Computed values

Compound & Symmetry & Case & Functional & Remark & Result \\
\hline
reaction Hf(N(CH3)2)3Cp(NH)* → Hf(N(CH3)2)2Cp(NH)* + N(CH3)2* on Hf/N-terminated HfN(100) & - & - & optB88-vdW//rev-vdW-DF2 & this method puts whole depositions too far uphill & ΔE_rxn (species adsorbed separately) -0.35 eV \\
•N≡Ga3 dangling bond with an added F, near the interface of Al2SiO5 on GaN(0001) & - & d = 1.2 Å into GaN, interface 2: N-polar GaN(000-1)/Al2SiO5 & HISS & one site in one model; a metastable level in HSE06; a lower structure may be missing; the carrier is trapped on other atoms nearby; the same calculation in HSE06 missed its lab check & Fermi level position above the GaN VBM where the stable charge state changes between +2 and +1 0.18 eV; Fermi level position above the GaN VBM where the stable charge state changes between +1 and 0 1.22 eV \\
bare nickel (111) facet & - & etch step XeF2(g) → F (on 3 Ni) + XeF (on 2 Ni) (XeF2 breaking its Xe-F bond), 0.83 nm² supercell & r2SCAN+rVV10 & not checked against measurements; no saddle was found & activation energy from the initial state 0.00 eV \\
otherwise Cl-covered Ge(001)-2×1 & - & reaction SiCl4(g) → SiCl3* + Cl* (dissociative adsorption) at the two atoms of one dimer (bare Ge and bare Ge), 2.56 nm² cell & rev-vdW-DF2//r2SCAN+rVV10 & r2SCAN+rVV10 missed its lab check on barriers & activation barrier from the adsorbed state 0.93 eV; apparent activation energy (TS relative to the separated reactants) 0.35 eV; energy barrier of the reverse step 1.31 eV; maximum uphill energy along the reaction pathway, from any state to any later one 0.93 eV \\
amorphous multicomponent oxide with In, Ga and Zn cations in a mole ratio of 10:1:1 & - & O atom (bonded to 3 In and 1 Zn; 2.53 Å from the defect) at an O vacancy (charge +2; the missing O was bonded to 4 In; nearest metals In at 2.1 Å, In at 2.2 Å, In at 2.5 Å, In at 2.6 Å and Zn at 3.4 Å) & LAK on r2SCAN geometries & such values missed their lab check; a learned potential made the glass & ¹⁷O quadrupole coupling constant (C_Q) -2.96 MHz \\
the aqueous cleavage of the In-P bond of In(OH)2(H2O)-PH2 (a cluster model of InP) by OH⁻ & - & 4 further explicit waters, etchant at 1 mol/L, hydrolysis & r2SCAN-D4/SMD//B3LYP-D4 & this method missed its lab check; the metal has fewer neighbors than in many solids, so may react far more easily than its film; the metal may hold too few waters; ωB97M-V's barriers on metals are below measured ones & Gibbs energy of activation at 25 °C taken as the largest increase from the reactants or any preceding minimum 97.8 kJ/mol; log10 of the pseudo-first-order Eyring rate constant per bond in s⁻¹ at 25 °C and 1 mol/L etchant -4.3 \\
pristine molybdenum (110) substrate & - & C atom (in CH3Al; bonded to 3 H and Al) of reacted AlMeCl2 (split into CH3Al (on Mo) and 2 × Cl (on Mo)), surface concentration Γ = 0.89 nm⁻² & r2SCAN ΔSCF on r2SCAN+rVV10 geometries & its lab check passed, but had no case like this; other products may be lower; a charge-transfer final state, so the main line may lie higher & C 1s BE (vs. EF, one-point calibration to experiment) 283.36 eV \\
amorphous multicomponent oxide with In, Ga and Zn cations in a mole ratio of 2:3:1 & - & O atom (bonded to 1 In, 1 Ga and 2 Zn; 3.31 Å from the defect) at interstitial H (charge +1; as a hydroxyl; nearest metals Ga at 2.6 Å, Zn at 2.6 Å, In at 2.7 Å, In at 2.7 Å and In at 2.7 Å) & r2SCAN meta-GGA & not checked against measurements; a learned potential made the glass; the structure isn't a minimum in HSE06; includes a lasting rearrangement of the glass; without the cell's charged background, about 0.2 eV higher per unit of positive charge; with the core hole its sign may differ & O 1s binding energy shift in the initial-state approximation, relative to the O mean in the pristine film 0.07 eV; change in the atom's initial-state O 1s binding energy on introducing the defect 0.00 eV \\
indium interfacial diffusion at the coincidence-lattice interface of Cu(111) against Si3N4(0001) in its β phase & - & periodic interface cell with 9:1 surface cells, 0° between the lattices, Si3N4 strain -0.3% × -0.3% & r2SCAN meta-GGA & this method missed its lab check; an idealized interface & solute segregation energy from the preferred site in bulk copper (negative for binding) -0.41 eV \\
AlAs (F-43m) with a substitutional magnesium concentration of 1.4×10²¹ cm⁻³ (6.25% of the aluminum sublattice) & - & periodic dopants in the neutral charge state, lattice vectors of the r2SCAN-relaxed undoped host, spin-orbit effects omitted & r2SCAN meta-GGA & not checked against measurements & valence band maximum relative to the Fermi level in the undoped crystal with the same hole density and a uniform neutralising background 0.227 eV \\
rhombohedral lithium niobate & #161 & Li-site Rh, at the chemical-potential limit giving the lowest formation energy, Δμ(Rh) = 0 eV, Δμ(Li) = -3.02 eV (elemental references) & r2SCAN with HSE06 band edges & not checked against measurements & formation energy (charge -2, Fermi level at VBM) 10.31 eV; formation energy for EF in the middle of the band gap -0.49 eV \\
4H-silicon carbide & - & Si-site Os, 4H polytype, charge +1, spin 1/2, on the quasi-cubic site of Si, about Cs symmetry, nucleus: Si with 4 C at 1.87 to 1.91 Å, 3.09 Å from the atom with the most spin, mean of 2 alike & HSE06 hybrid DFT & - & atomic spin population (Voronoi partitioning) 0.018 electrons; atomic s spin population ρs (PAW sphere) 0.004 electrons; atomic p spin population ρp (PAW sphere) 0.011 electrons; d-orbital spin population in the atom's PAW sphere 0.002 electrons \\
adsorbate-free GaN(10-10) with one Sc incorporated in the top layer at the closest like site not bonded to the reaction center & - & reaction Ga(CH3)3(g) → Ga(CH3)2* + CH3* (dissociative adsorption; Ga(CH3)2 goes to the N atom and CH3 to the Ga atom) at two bonded surface atoms (bare Ga and bare N), 1.32 nm² supercell & transition-state theory on ωB97M-V//r2SCAN+rVV10 & r2SCAN+rVV10 missed its lab check on barriers & log₁₀ of the first-order rate constant for reaction from the adsorbed state, in s⁻¹, at 700 °C 11.9; log₁₀ of the first-order rate constant for reaction from the adsorbed state, in s⁻¹, at 900 °C 12.0; log₁₀ of the first-order rate constant for reaction from the adsorbed state, in s⁻¹, at 1100 °C 12.1 \\
an O vacancy holding one H in amorphous SnO2 & - & mean over 3 sites with 2 Sn around the site & HSE06 hybrid DFT & a learned potential made the glass; not checked against measurements; the RPA puts such levels lower in energy; some of its traps are shallow in r2SCAN, and may ionise in a larger cell; at some sites another trap is over 1 eV lower & E_CBM - E(1+/1-) -0.74 eV \\
2H-WS2 (P63/mmc) with V on 3.12% of the W sites (5.7×10²⁰ cm⁻³) & - & bulk layered crystal, periodic array of neutral dopants, at the undoped r2SCAN+rVV10 lattice, no spin-orbit coupling & HSE06 on r2SCAN+rVV10 geometries & not checked against measurements & doped-to-undoped band velocity ratio at the Fermi surface, corrected for supercell band folding 1.01; spectral weight of the unfolded band at the Fermi surface 82 %; vanadium admixture in the band at the Fermi energy 11 %; site-projected band weight at the Fermi surface (replaced atom, before doping) 2.1 % \\
polar orthorhombic (Pca21) ZrO2 with Nd on 6.25% of the cation sites and compensating vacancies on 1.56% of the O sites & - & (001) film at 0% biaxial strain, one quasi-random Zr30Nd2O63 cell & r2SCAN+rVV10 & - & crystal volume per cation-sublattice site 34.47 Å^3; mean displacement of the anions along the polar axis from the cubic fluorite positions 0.273 Å; mean in-plane stress (tensile positive) 0.0 GPa \\
CF3CO on O/Ir(111) at an O precoverage of 5.8 atoms/nm² & - & supercell area of 1.03 nm² & rev-vdW-DF2 & - & net atoms-in-molecules (AIM) charge of the adsorbate -0.31 e; change in surface work function after adsorption 0.14 eV; highest-frequency harmonic mode of the adsorbate 1404 cm^-1 \\
CF4 adsorbed on the clean Al(111) surface & - & molecularly adsorbed at 0.91 per nm² & r2SCAN+rVV10 & - & Φ(with adsorbate) − Φ(without adsorbate) -0.06 eV \\
HfAl2O5 with an amorphous structure & - & one triplet O2 molecule, at one cell's bottleneck, in a ring of 6 Al, 1 Hf and 7 O atoms, centred 1.85 Å from the nearest atom of the undisturbed glass, closest contact O to O 2.13 Å & transition-state theory on r2SCAN+rVV10 & not checked against measurements; a learned potential made the glass; bonds of the glass change; the search can miss sites where the gas takes an electron or reacts; for the intact gas, which may also react with the glass; the gas is partly an ion, which semilocal DFT favours; some of the gas's spin passes to the glass; one of the path's saddles is unconfirmed, so the barrier may be too low; a lower path may be missing; uncertain by an order of magnitude or more; a real film may be far more permeable & log10 of that cell's dilute-gas permeability in mol/(m s Pa) at 25 °C -94.8; log10 of that cell's dilute-gas permeability in mol/(m s Pa) at 200 °C -65.5; log10 of that cell's dilute-gas permeability in mol/(m s Pa) at 400 °C -50.6 \\
reactant complex of the gas-phase oxidative addition MoCp2 + GeH4 → MoH(GeH3)Cp2 & - & triplet state & ωB97X-D3(BJ) & - & distance between the Ge and H atoms whose bond is broken in the reaction 1.53 Å; Mayer bond order of the reaction's scissile Ge–H bond 0.96; Mo-Ge internuclear distance for the bond formed in going from reactants to products 4.28 Å; MBO of the Mo–Ge bond that forms in the reaction 0.03; Mo-H internuclear distance for the bond formed in going from reactants to products 3.85 Å; MBO of the Mo–H bond that forms in the reaction 0.00 \\
Rh(CO)2(acac) adsorbed on the (100) facet of Rh & - & acac: acetylacetonate & rev-vdW-DF2 & - & r(Rh–C) within the adsorbate 2.03 Å \\
gas-phase protolysis Rh(Me-amd)(CO)2 + PH3 → Rh(PH2)(CO)2 + HMe-amd & - & HMe-amd: N,N'-dimethylacetamidine, Me-amd: N,N'-dimethylacetamidinate & PW6B95-D3(BJ)//ωB97X-D3(BJ) & the same calculation in ωB97M-V missed its lab check on transition metals' reaction enthalpies & ΔH of reaction at 298 K 81.2 kJ/mol \\
TaB2 & P6/mmm & Ga on B's site & r2SCAN meta-GGA & - & Bader charge on Ga -0.41 e; local magnetic moment on Ga 0 Bohr magnetons; relaxation volume ΔV_rel 11.2 Å^3; closest Ga-B contact 1.97 Å \\
Si0.5Ge0.5(100)-(2×1), with one H on each dimer atom, then modified (added O: 0.8 per nm²) & - & recoil ejection of SiH from the surface, kick along the outward normal to the group SiH as a whole, which has 1 Si-Si, 1 Si-Ge and 1 Si-O bonds to the surface and whose Si lies 1.38 Å below the highest atom, 1.22 nm² cell at 0 K, one trajectory after a recoil of 11.85 eV & r2SCAN molecular dynamics & - & ΔPE at 6.12 fs 1.33 eV; ΔPE at 12.2 fs 3.73 eV; ΔPE at 20.71 fs 5.79 eV; ΔPE at 29.8 fs 6.57 eV; ΔPE at 42.01 fs 7.40 eV; ΔPE at 57.04 fs 8.25 eV \\